1. InGaZnO4 in P2/m, Rh on Ga's site, with its cations ordered, net spin 0 μB at charge +2 and 1 μB at charge +1: HISS (remark: this method missed its lab check) (+1/+2) defect level above the top of the valence band 0.85 eV, (+1/+2) defect level below the bottom of the conduction band 3.19 eV